Relaxed structures from a DFT study of interstitial H near the interface of amorphous Al2O3 on monolayer MoS2

They can include metastable forms and reference structures, such as a clean host or a free molecule. Learned potentials proposed many of the starting structures, and made any amorphous part.

A periodic cell (Al60H9Mo16O94S32, charge -1), relaxed in r2SCAN+rVV10:
211
Lattice="12.6898 0 0 0 10.9897 0 0 0 19.6064" pbc="T T T"
S 4.361 1.028 1.492
S 7.542 1.036 1.496
S 10.716 1.039 1.517
S 2.785 3.796 1.485
S 5.958 3.778 1.468
S 9.13 3.771 1.498
S 12.294 3.79 1.52
S 1.184 6.55 1.504
S 4.362 6.54 1.47
S 7.542 6.528 1.476
S 10.711 6.536 1.496
S 2.777 9.282 1.513
S 5.943 9.277 1.495
S 9.128 9.287 1.49
S 12.296 9.276 1.533
S 1.208 1.039 1.558
Mo 4.373 2.878 3.032
Mo 2.787 5.625 3.036
Mo 5.942 5.608 3.024
Mo 9.127 5.609 3.043
Mo 7.539 8.367 3.036
Mo 2.791 0.12 3.079
Mo 5.955 0.121 3.052
Mo 9.123 0.12 3.063
Mo 12.291 0.123 3.081
Mo 1.211 2.89 3.075
Mo 7.537 2.869 3.058
Mo 10.712 2.869 3.075
Mo 12.296 5.628 3.064
Mo 1.194 8.366 3.076
Mo 4.37 8.358 3.065
Mo 10.698 8.363 3.062
S 4.378 1.05 4.609
S 7.533 1.038 4.617
S 10.702 1.039 4.634
S 1.19 1.056 4.619
S 2.806 3.808 4.603
S 5.945 3.789 4.6
S 9.119 3.787 4.619
S 12.311 3.796 4.619
S 1.201 6.531 4.622
S 4.373 6.521 4.605
S 7.528 6.528 4.577
S 10.693 6.53 4.611
S 2.788 9.269 4.63
S 5.961 9.277 4.61
S 9.109 9.274 4.614
S 12.283 9.274 4.631
H 1.89 10.819 6.529
H 8.211 7.02 6.736
H 8.971 2.366 7.106
O 2.038 2.813 7.32
O 11.13 3.749 7.327
O 2.17 0.065 7.421
H 3.514 2.333 7.452
O 10.394 9.341 7.598
O 4.5 2.2 7.746
O 11.492 6.791 7.699
O 8.366 7.059 7.695
O 12.193 0.831 7.78
O 9.321 1.848 7.838
O 0.584 9.086 7.852
O 6.493 4.731 7.981
O 3.704 4.976 8.048
O 0.898 5.527 8.039
Al 1.198 1.503 8.133
Al 11.825 5.09 8.123
Al 11.157 2.265 8.22
Al 10.066 7.762 8.177
Al 11.83 10.078 8.187
Al 0.597 7.33 8.292
O 2.555 7.752 8.277
Al 5.082 3.829 8.394
Al 2.046 4.224 8.354
O 4.389 10.027 8.445
Al 2.335 9.545 8.461
Al 6.965 6.254 8.593
O 5.437 7.291 8.6
Al 4.993 0.722 8.694
Al 3.765 6.591 8.75
O 6.634 1.276 9.012
O 0.16 2.909 9.195
Al 8.37 1.581 9.346
Al 5.332 8.864 9.426
O 2.135 1.296 9.629
O 11.368 5.055 9.854
O 9.923 7.461 9.884
O 10.615 2.114 9.965
O 0.078 7.515 9.999
O 11.825 10.091 9.972
O 9.142 0.193 10.118
O 5.018 3.55 10.142
O 2.38 3.935 10.073
O 1.987 9.854 10.223
O 7.438 6.362 10.286
O 6.696 9.502 10.271
O 4.658 0.761 10.46
O 3.467 6.333 10.488
Al 1.347 2.572 10.595
O 7.791 2.731 10.596
Al 11.528 3.491 10.676
Al 11.353 6.636 10.749
Al 11.011 0.462 10.796
Al 5.978 2.129 10.838
Al 2.924 0.372 10.944
Al 0.407 9.061 10.897
O 4.46 8.702 10.956
Al 3.721 4.626 11.095
Al 8.045 10.28 11.101
Al 8.741 7.351 11.302
O 12.64 1.086 11.372
Al 6.635 5.781 11.749
Al 3.246 7.646 11.701
O 0.249 3.434 11.815
Al 5.435 10.086 11.812
O 8.984 9.025 11.868
O 6.85 0.311 12.017
Al 8.604 3.312 12.027
O 10.311 3.766 12.015
O 2.386 1.877 12.108
O 10.057 6.464 12.082
O 1.599 8.129 12.147
O 5.106 5.138 12.185
O 12.387 5.922 12.244
O 11.883 8.638 12.299
O 3.737 10.596 12.424
O 10.418 0.031 12.476
O 5.68 2.454 12.587
O 2.596 4.604 12.578
O 7.505 4.511 12.652
O 7.523 6.997 12.693
Al 0.534 1.745 12.886
Al 0.801 4.645 13.068
Al 10.721 5.17 13.076
Al 0.295 7.379 13.132
Al 10.381 9.308 13.06
O 8.603 1.992 13.16
O 5.972 9.158 13.251
O 3.797 7.237 13.397
Al 6.866 1.432 13.603
Al 2.965 2.933 13.599
Al 10.093 1.244 13.678
Al 5.777 3.996 13.705
O 1.203 0.244 13.774
Al 2.952 0.064 13.881
O 11.767 1.75 14.052
O 1.227 3.062 14.115
Al 7.86 5.934 14.063
Al 3.23 5.685 14.227
O 1.351 6.039 14.216
Al 4.659 8.534 14.225
O 11.933 4.56 14.283
O 9.412 5.09 14.297
O 4.081 4.057 14.382
O 9.229 8.808 14.485
O 11.917 7.384 14.621
O 3.476 1.534 14.691
O 6.31 5.454 14.718
O 6.716 0.093 14.796
O 6.659 2.793 14.788
Al 7.232 9.312 14.776
O 3.436 9.709 14.943
O 11.451 9.969 14.858
Al 0.03 0.167 15.072
O 9.517 0.635 15.18
Al 12.353 3.047 15.344
Al 12.504 5.872 15.613
O 5.779 8.415 15.562
O 8.118 6.794 15.753
Al 9.786 7.355 15.797
Al 9.674 4.563 16
O 3.464 6.083 15.978
Al 12.278 8.59 15.961
Al 9.782 10.018 16.012
O 0.897 9.834 16.134
O 0.249 1.516 16.234
O 10.559 3.031 16.187
Al 3.859 1.832 16.424
O 10.742 5.918 16.366
O 8.004 9.81 16.438
Al 6.778 2.919 16.547
O 0.409 4.351 16.458
Al 6.753 5.637 16.481
Al 2.619 9.84 16.507
Al 6.811 0.203 16.639
Al 9.602 1.61 16.642
O 8.1 4.33 16.712
O 0.65 7.222 16.653
O 10.641 8.569 16.751
O 5.498 1.484 16.876
O 5.704 4.222 16.992
Al 2.329 6.904 17.047
O 7.922 1.622 17.128
O 3.189 3.329 17.062
O 2.741 0.511 17.201
Al 5.182 8.245 17.194
O 10.325 0.214 17.447
O 3.305 8.431 17.351
Al 1.703 4.075 17.578
Al 4.249 4.97 17.583
O 5.648 6.628 17.593
Al 1.098 1.082 17.692
O 5.687 9.926 17.714
H 11.135 0.085 17.987
O 2.408 5.565 18.185
H 5.156 10.409 18.357
O 0.04 0.043 18.564
O 1.123 2.673 18.568
H 0.424 2.8 19.227
H 4.479 4.671 19.218
H 0.227 10.338 19.198

A periodic cell (Al60H9Mo16O94S32, charge -1), relaxed in r2SCAN+rVV10:
211
Lattice="12.6898 0 0 0 10.9897 0 0 0 19.6064" pbc="T T T"
H 8.287 3.152 0.357
S 8.286 4.261 1.234
S 3.539 1.698 1.509
S 6.696 1.661 1.49
S 9.88 1.661 1.498
S 1.935 4.455 1.532
S 5.107 4.47 1.495
S 11.476 4.473 1.49
S 0.353 7.205 1.506
S 3.554 7.194 1.516
S 1.964 9.935 1.543
S 5.131 9.921 1.522
S 8.286 9.914 1.539
S 11.428 9.927 1.54
S 0.332 1.711 1.579
S 6.749 7.172 1.567
S 9.824 7.185 1.556
Mo 6.733 3.528 2.996
Mo 9.842 3.538 2.991
Mo 1.952 0.799 3.076
Mo 5.116 0.776 3.071
Mo 8.283 0.773 3.063
Mo 11.454 0.771 3.094
Mo 3.538 3.533 3.063
Mo 0.347 3.554 3.091
Mo 1.95 6.294 3.066
Mo 5.132 6.285 3.088
Mo 11.451 6.302 3.066
Mo 0.343 9.024 3.074
Mo 3.55 9.013 3.082
Mo 6.703 9.027 3.11
Mo 9.872 9.031 3.116
Mo 8.291 6.313 3.208
S 0.356 1.717 4.643
S 3.543 1.707 4.618
S 6.707 1.726 4.603
S 9.858 1.739 4.597
S 5.141 4.431 4.608
S 8.289 4.413 4.603
S 1.952 4.467 4.627
S 11.425 4.473 4.588
S 0.362 7.194 4.626
S 3.534 7.185 4.64
S 1.941 9.932 4.594
S 6.675 7.214 4.698
S 9.913 7.216 4.684
S 11.471 9.948 4.658
S 5.112 9.956 4.652
S 8.286 9.963 4.662
H 2.019 10.656 6.57
H 8.367 6.961 6.761
H 9.046 1.847 7.002
H 3.215 2.332 7.297
O 11.405 3.512 7.331
O 2.249 2.64 7.363
O 2.299 10.912 7.466
O 11.67 6.59 7.701
O 8.536 6.894 7.714
O 10.558 9.159 7.678
O 12.36 0.647 7.835
O 9.455 1.618 7.844
O 4.729 2.043 7.786
O 0.77 8.902 7.867
O 6.662 4.561 8.023
Al 11.234 2.02 8.137
O 3.873 4.794 8.107
Al 12.022 4.896 8.11
O 1.091 5.348 8.063
Al 1.35 1.317 8.231
Al 10.244 7.556 8.182
Al 12.014 9.878 8.219
Al 0.786 7.149 8.295
O 2.747 7.578 8.324
Al 5.266 3.61 8.398
O 4.567 9.894 8.44
Al 2.219 4.065 8.47
Al 2.536 9.381 8.466
Al 7.144 6.081 8.604
O 5.637 7.141 8.589
Al 5.175 0.613 8.688
Al 3.979 6.421 8.762
O 6.846 1.072 9.125
O 0.52 2.773 9.228
Al 8.565 1.403 9.389
Al 5.551 8.732 9.374
O 2.375 1.109 9.671
O 11.594 4.835 9.85
O 10.871 1.936 9.905
O 10.126 7.228 9.895
O 0.264 7.316 10.008
O 12.041 9.91 10.009
O 9.38 0.042 10.168
O 5.279 3.397 10.2
O 2.656 3.774 10.158
O 6.917 9.348 10.25
O 2.185 9.656 10.241
O 7.622 6.201 10.312
O 4.881 0.55 10.506
O 3.732 6.169 10.527
O 8.042 2.574 10.632
Al 1.648 2.401 10.654
Al 11.817 3.266 10.651
Al 11.553 6.405 10.745
Al 11.225 0.295 10.804
Al 6.224 1.93 10.859
O 4.678 8.574 10.899
Al 0.599 8.856 10.906
Al 3.15 0.149 10.953
Al 4.022 4.459 11.113
Al 8.259 10.103 11.097
Al 8.962 7.153 11.315
O 0.148 0.947 11.388
Al 3.448 7.563 11.64
O 0.523 3.259 11.84
Al 6.864 5.616 11.783
Al 5.656 9.954 11.754
O 9.2 8.839 11.853
O 7.083 0.181 12.003
O 10.591 3.528 12.018
O 2.634 1.68 12.143
Al 8.87 3.129 12.054
O 10.261 6.226 12.098
O 1.788 7.94 12.143
O 5.344 4.974 12.298
O 12.595 5.714 12.254
O 12.081 8.436 12.326
O 3.935 10.356 12.428
O 10.655 10.848 12.501
O 5.893 2.288 12.629
O 2.901 4.393 12.644
O 7.737 4.321 12.675
O 7.767 6.803 12.739
Al 0.768 1.559 12.909
Al 10.583 9.134 13.041
Al 1.03 4.445 13.098
Al 10.976 4.937 13.087
Al 0.486 7.181 13.139
O 8.845 1.817 13.201
O 6.238 9.028 13.193
O 4.04 7.142 13.321
Al 7.11 1.255 13.624
Al 3.233 2.716 13.624
Al 10.343 1.068 13.714
Al 6.11 3.825 13.697
O 1.435 0.046 13.777
Al 3.172 10.831 13.88
Al 3.418 5.605 14.02
O 12.024 1.567 14.086
O 1.504 2.867 14.142
Al 8.145 5.734 14.1
O 1.586 5.891 14.149
Al 4.945 8.402 14.177
O 12.21 4.356 14.312
O 9.669 4.797 14.309
O 4.361 3.895 14.499
O 9.485 8.663 14.472
O 3.767 1.301 14.664
O 12.119 7.159 14.674
O 6.907 2.625 14.825
O 6.592 5.261 14.802
Al 7.523 9.151 14.764
O 6.976 10.913 14.81
O 3.701 9.509 14.941
O 11.726 9.765 14.907
Al 0.293 10.946 15.098
O 9.797 0.449 15.22
Al 12.622 2.836 15.392
O 6.062 8.254 15.511
Al 0.086 5.649 15.673
O 8.501 6.575 15.714
O 3.681 5.894 15.808
Al 10.163 7.136 15.766
Al 9.94 4.352 16.039
Al 12.571 8.383 16.002
Al 10.062 9.812 16.03
O 1.193 9.615 16.142
O 10.834 2.825 16.237
O 0.536 1.292 16.258
Al 4.431 4.35 16.279
Al 4.111 1.44 16.418
O 11.039 5.677 16.404
O 8.278 9.632 16.436
O 0.706 4.121 16.488
Al 2.913 9.537 16.518
Al 7.05 2.759 16.592
Al 7.125 5.516 16.59
O 0.995 7.002 16.631
Al 7.097 0.026 16.658
Al 9.883 1.402 16.695
O 3.376 3.01 16.823
O 8.368 4.138 16.785
O 10.926 8.358 16.772
O 5.767 1.325 16.884
O 5.935 4.096 17.046
Al 2.675 6.631 17.114
O 3.032 0.209 17.207
O 8.191 1.448 17.152
Al 5.606 8.085 17.204
O 3.673 8.152 17.326
O 10.606 10.988 17.477
Al 1.997 3.824 17.635
Al 1.386 0.802 17.696
O 6.353 6.65 17.671
O 5.979 9.794 17.703
H 11.372 10.83 18.064
O 2.702 5.283 18.179
H 5.532 10.197 18.458
O 1.545 2.37 18.573
O 0.351 10.763 18.595
H 0.612 10.208 19.333
H 1.027 2.369 19.405

A periodic cell (Al60H9Mo16O94S32, charge -1), relaxed in r2SCAN+rVV10:
211
Lattice="12.6898 0 0 0 10.9897 0 0 0 19.6064" pbc="T T T"
H 5.674 2.351 0.352
S 6.628 1.781 1.225
S 3.583 1.696 1.487
S 2.003 4.437 1.532
S 8.4 4.428 1.495
S 11.548 4.423 1.524
S 5.176 4.457 1.483
S 0.444 7.185 1.503
S 3.625 7.176 1.5
S 6.798 7.184 1.518
S 9.953 7.191 1.525
S 2.038 9.925 1.527
S 5.23 9.904 1.492
S 9.916 1.649 1.572
S 0.396 1.698 1.597
S 11.508 9.928 1.568
S 8.381 9.965 1.56
Mo 5.221 0.801 2.987
Mo 6.769 3.49 2.992
Mo 2.03 0.778 3.077
Mo 11.537 0.761 3.13
Mo 0.439 3.537 3.115
Mo 3.609 3.523 3.056
Mo 9.966 3.506 3.084
Mo 8.371 6.248 3.066
Mo 2.037 6.273 3.065
Mo 5.205 6.261 3.067
Mo 11.552 6.266 3.065
Mo 0.435 9.003 3.075
Mo 3.637 9.004 3.054
Mo 6.816 9.007 3.087
Mo 9.953 8.998 3.119
Mo 8.398 0.733 3.211
S 3.652 1.678 4.59
S 6.76 1.698 4.6
S 5.219 4.408 4.599
S 8.35 4.406 4.608
S 2.05 4.454 4.639
S 11.536 4.465 4.628
S 9.96 7.148 4.637
S 0.452 7.176 4.628
S 3.631 7.184 4.623
S 6.79 7.163 4.633
S 2.044 9.909 4.588
S 5.213 9.954 4.599
S 0.459 1.69 4.665
S 9.982 1.706 4.687
S 8.374 9.879 4.705
S 11.559 9.906 4.665
H 2.021 10.667 6.565
H 8.342 6.974 6.762
H 9.007 1.822 7.007
H 3.202 2.331 7.298
O 11.377 3.513 7.339
O 2.235 2.641 7.361
O 2.28 10.916 7.468
O 11.654 6.588 7.699
O 8.52 6.898 7.713
O 10.542 9.157 7.674
O 12.339 0.65 7.833
O 9.424 1.612 7.849
O 4.711 2.046 7.793
O 0.753 8.902 7.865
O 6.648 4.563 8.024
Al 11.202 2.014 8.129
O 3.86 4.798 8.103
Al 12.005 4.895 8.113
O 1.074 5.348 8.06
Al 1.329 1.323 8.23
Al 10.229 7.557 8.184
Al 11.998 9.879 8.215
Al 0.77 7.148 8.292
O 2.731 7.58 8.32
Al 5.252 3.613 8.399
O 4.551 9.896 8.439
Al 2.206 4.067 8.466
Al 2.518 9.382 8.463
Al 7.13 6.083 8.605
O 5.622 7.144 8.587
Al 5.157 0.615 8.69
Al 3.965 6.424 8.761
O 6.827 1.075 9.131
O 0.507 2.777 9.229
Al 8.545 1.403 9.398
Al 5.536 8.735 9.373
O 2.355 1.111 9.672
O 10.85 1.935 9.899
O 11.579 4.835 9.852
O 10.111 7.229 9.896
O 0.248 7.316 10.006
O 12.023 9.911 10.007
O 9.362 0.041 10.174
O 5.265 3.402 10.202
O 2.644 3.778 10.155
O 2.167 9.656 10.239
O 7.607 6.203 10.313
O 6.901 9.35 10.251
O 4.862 0.551 10.508
O 3.717 6.172 10.525
O 8.024 2.576 10.637
Al 11.803 3.261 10.647
Al 1.637 2.408 10.652
Al 11.538 6.404 10.745
Al 11.205 0.295 10.804
Al 6.205 1.933 10.86
O 4.661 8.577 10.897
Al 0.581 8.857 10.904
Al 3.131 0.15 10.952
Al 4.008 4.463 11.113
Al 8.241 10.102 11.102
Al 8.947 7.154 11.317
O 0.123 0.952 11.388
Al 3.431 7.566 11.639
O 0.509 3.262 11.838
Al 6.848 5.618 11.784
Al 5.637 9.957 11.754
O 9.184 8.839 11.856
O 7.065 0.183 12.006
O 10.577 3.525 12.018
O 2.617 1.682 12.141
Al 8.855 3.13 12.058
O 10.245 6.224 12.097
O 1.772 7.941 12.141
O 5.327 4.978 12.299
O 12.579 5.715 12.254
O 12.064 8.436 12.324
O 3.915 10.356 12.428
O 10.637 10.848 12.502
O 5.874 2.289 12.629
O 2.886 4.395 12.643
O 7.72 4.322 12.677
O 7.752 6.804 12.741
Al 0.75 1.561 12.907
Al 10.569 9.136 13.044
Al 1.015 4.447 13.097
Al 10.96 4.935 13.085
Al 0.471 7.183 13.138
O 8.828 1.818 13.205
O 6.22 9.03 13.192
O 4.023 7.144 13.321
Al 7.092 1.256 13.624
Al 3.217 2.717 13.623
Al 10.327 1.069 13.715
Al 6.093 3.827 13.697
O 1.418 0.049 13.775
Al 3.155 10.832 13.88
Al 3.402 5.606 14.019
O 12.008 1.569 14.087
O 1.488 2.869 14.141
Al 8.128 5.734 14.102
O 1.57 5.892 14.148
Al 4.928 8.404 14.176
O 12.195 4.357 14.311
O 9.653 4.798 14.307
O 4.344 3.896 14.498
O 9.471 8.661 14.473
O 3.752 1.302 14.664
O 12.104 7.162 14.672
O 6.887 2.626 14.825
O 6.574 5.262 14.803
Al 7.507 9.151 14.766
O 6.959 10.914 14.812
O 3.685 9.511 14.941
O 11.711 9.765 14.903
Al 0.277 10.948 15.097
O 9.783 0.45 15.222
Al 12.606 2.838 15.392
O 6.045 8.254 15.509
Al 0.07 5.651 15.671
O 8.484 6.576 15.715
O 3.666 5.895 15.808
Al 10.145 7.14 15.763
Al 9.926 4.354 16.038
Al 12.556 8.384 16.001
Al 10.048 9.814 16.032
O 1.177 9.617 16.141
O 10.819 2.828 16.237
O 0.52 1.294 16.257
Al 4.418 4.351 16.276
Al 4.096 1.442 16.418
O 11.023 5.681 16.401
O 8.264 9.633 16.436
O 0.692 4.124 16.486
Al 2.897 9.539 16.519
Al 7.038 2.761 16.591
Al 7.11 5.517 16.591
O 0.979 7.004 16.63
Al 7.083 0.027 16.66
Al 9.869 1.405 16.698
O 3.362 3.013 16.823
O 8.351 4.139 16.778
O 10.912 8.36 16.771
O 5.753 1.328 16.89
O 5.92 4.096 17.049
Al 2.658 6.633 17.113
O 3.017 0.212 17.206
O 8.176 1.45 17.151
Al 5.589 8.085 17.202
O 3.656 8.153 17.326
O 10.595 0 17.475
Al 1.982 3.826 17.633
Al 1.372 0.804 17.696
O 6.337 6.651 17.672
O 5.962 9.793 17.7
H 11.353 10.83 18.073
O 2.683 5.286 18.18
H 5.541 10.18 18.478
O 1.529 2.373 18.57
O 0.346 10.76 18.6
H 0.611 10.209 19.339
H 1.027 2.368 19.413

A periodic cell (Al60H9Mo16O94S32, charge +1), relaxed in r2SCAN+rVV10:
211
Lattice="12.6898 0 0 0 10.9897 0 0 0 19.6064" pbc="T T T"
H 5.107 4.599 0.156
S 3.508 1.737 1.469
S 6.701 1.738 1.462
S 9.867 1.753 1.49
S 1.882 4.502 1.5
S 5.098 4.523 1.526
S 8.303 4.513 1.462
S 11.453 4.504 1.484
S 0.341 7.25 1.47
S 3.504 7.271 1.469
S 6.703 7.281 1.474
S 9.858 7.263 1.483
S 1.941 9.989 1.5
S 5.105 10.003 1.484
S 8.283 9.999 1.485
S 11.418 9.997 1.502
S 0.305 1.765 1.558
Mo 1.932 0.842 3.042
Mo 8.272 0.84 3.038
Mo 5.105 0.852 3.032
Mo 3.476 3.571 3.019
Mo 6.725 3.574 3.008
Mo 9.866 3.599 3.039
Mo 1.932 6.338 3.037
Mo 8.272 6.337 3.033
Mo 11.446 6.338 3.032
Mo 5.103 6.383 3.022
Mo 0.327 9.077 3.033
Mo 3.525 9.078 3.045
Mo 6.698 9.095 3.044
Mo 11.431 0.829 3.069
Mo 0.328 3.605 3.084
Mo 9.854 9.086 3.061
S 5.104 4.504 4.538
S 0.341 1.753 4.626
S 3.519 1.758 4.588
S 6.69 1.769 4.593
S 9.848 1.768 4.603
S 1.937 4.513 4.615
S 8.271 4.501 4.593
S 11.429 4.533 4.606
S 0.343 7.249 4.595
S 9.86 7.246 4.598
S 3.519 7.251 4.603
S 6.687 7.26 4.598
S 1.915 9.982 4.56
S 5.106 10.015 4.601
S 8.272 10.009 4.616
S 11.446 9.986 4.621
H 1.964 10.57 6.592
H 8.377 6.954 6.778
H 9.178 2.174 7.161
H 3.279 2.308 7.3
O 2.302 2.609 7.327
O 11.425 3.51 7.31
O 2.348 10.866 7.431
O 10.595 9.132 7.632
O 11.687 6.575 7.683
O 8.558 6.87 7.724
O 12.411 0.619 7.814
O 4.766 2.009 7.761
O 0.803 8.881 7.845
O 9.544 1.679 7.901
O 6.682 4.533 8.001
O 1.112 5.326 8.047
O 3.889 4.758 8.105
Al 12.041 4.89 8.112
Al 1.412 1.277 8.2
Al 11.375 2.047 8.222
Al 10.27 7.546 8.193
Al 12.043 9.857 8.21
Al 0.822 7.13 8.298
O 2.776 7.548 8.307
Al 5.288 3.578 8.403
O 4.598 9.862 8.438
Al 2.225 4.023 8.465
Al 2.583 9.352 8.47
Al 7.163 6.045 8.62
O 5.658 7.106 8.591
Al 5.206 0.586 8.695
Al 3.997 6.384 8.77
O 6.875 1.059 9.123
O 0.534 2.729 9.152
Al 8.591 1.397 9.398
Al 5.579 8.699 9.384
O 2.413 1.081 9.65
O 11.606 4.835 9.851
O 10.14 7.227 9.901
O 10.956 1.923 9.982
O 0.288 7.302 10.001
O 12.061 9.882 9.996
O 9.416 0.036 10.165
O 5.285 3.362 10.197
O 2.639 3.728 10.157
O 6.945 9.324 10.25
O 2.219 9.627 10.234
O 7.641 6.166 10.325
O 4.905 0.524 10.506
O 3.735 6.135 10.527
Al 1.621 2.339 10.637
O 8.06 2.561 10.647
Al 11.777 3.313 10.723
Al 11.281 0.269 10.82
Al 11.57 6.417 10.759
Al 6.242 1.902 10.867
O 4.71 8.535 10.909
Al 0.63 8.842 10.905
Al 3.173 0.127 10.956
Al 4.016 4.42 11.108
Al 8.285 10.096 11.088
Al 8.966 7.141 11.324
O 0.247 0.862 11.39
Al 3.469 7.531 11.645
O 0.511 3.215 11.832
Al 6.868 5.597 11.797
Al 5.681 9.922 11.766
O 9.205 8.827 11.861
O 7.104 0.157 12.008
O 2.651 1.648 12.144
Al 8.863 3.115 12.083
O 10.571 3.555 12.057
O 10.28 6.243 12.112
O 1.811 7.92 12.144
O 5.349 4.941 12.293
O 12.608 5.69 12.253
O 12.098 8.406 12.313
O 3.957 10.327 12.432
O 10.692 10.819 12.507
O 5.915 2.261 12.635
O 2.904 4.362 12.641
O 7.737 4.307 12.713
O 7.767 6.786 12.755
Al 0.805 1.508 12.919
Al 10.596 9.096 13.029
Al 1.037 4.413 13.09
Al 10.976 4.96 13.116
Al 0.511 7.16 13.135
O 8.861 1.794 13.222
O 6.253 9.006 13.216
O 4.055 7.107 13.33
Al 7.123 1.229 13.634
Al 3.246 2.684 13.614
Al 10.361 1.036 13.717
Al 6.122 3.798 13.694
O 1.462 0.01 13.819
Al 3.199 10.798 13.887
Al 3.422 5.574 14.02
O 12.046 1.533 14.089
O 1.515 2.84 14.137
Al 8.13 5.73 14.13
O 1.597 5.859 14.152
Al 4.957 8.365 14.189
O 12.217 4.341 14.314
O 9.673 4.83 14.337
O 4.377 3.863 14.483
O 9.52 8.625 14.486
O 3.79 1.274 14.668
O 12.154 7.147 14.673
O 6.907 2.604 14.844
O 6.58 5.235 14.846
Al 7.532 9.124 14.771
O 6.995 10.89 14.824
O 11.762 9.741 14.933
O 3.697 9.465 14.953
Al 0.295 10.951 15.115
O 9.824 0.419 15.228
Al 12.638 2.828 15.385
O 6.075 8.211 15.526
Al 0.109 5.64 15.665
O 3.691 5.846 15.826
O 8.487 6.573 15.755
Al 10.159 7.126 15.781
Al 12.587 8.367 16.002
Al 10.086 9.789 16.039
Al 9.96 4.346 16.052
O 10.851 2.816 16.234
Al 4.497 4.316 16.236
O 0.551 1.296 16.267
O 1.18 9.638 16.276
Al 4.14 1.419 16.414
O 11.058 5.674 16.413
O 8.301 9.607 16.448
O 0.734 4.115 16.483
Al 2.926 9.51 16.533
Al 7.076 2.742 16.607
Al 7.145 5.508 16.625
O 1.027 6.994 16.635
Al 7.126 0.006 16.663
Al 9.901 1.394 16.688
O 3.424 3.001 16.825
O 8.386 4.127 16.805
O 10.947 8.34 16.793
O 5.79 1.301 16.913
O 5.954 4.075 17.111
Al 2.697 6.598 17.127
O 3.072 0.187 17.223
O 8.215 1.432 17.163
Al 5.622 8.065 17.216
O 3.692 8.126 17.352
O 10.623 0.002 17.501
Al 2.034 3.808 17.606
Al 1.412 0.763 17.678
O 6.352 6.627 17.734
O 6.008 9.774 17.718
H 11.397 10.896 18.083
O 2.704 5.265 18.235
H 5.441 10.241 18.343
O 1.583 2.348 18.558
H 0.474 9.895 18.812
O 0.405 10.85 18.761
H 0.986 2.379 19.327
